Computed values

According to r2SCAN ΔSCF on r2SCAN+rVV10 geometries, a surface Ga atom (bonded to 3 N, and to S of the adsorbate; 1.8 Å below the adsorbate-free surface's top heavy atom) beside the adsorbed product of the step NH2* + H2S → SH* + NH3 on GaN(10-10) with one NH2 on each surface Ga atom and one H on each surface N atom (coverage 1.01 per nm²) (remark: its lab check passed, but had no case like this; the product may have lower forms) has a Ga 2p3/2 binding energy shift relative to the substrate peak of 0.29 eV, an initial-state Ga 2p3/2 chemical shift referenced to the substrate signal of 0.20 eV and a Ga 2p3/2 XPS shift due to final-state effects, measured from the substrate's own peak of 0.09 eV.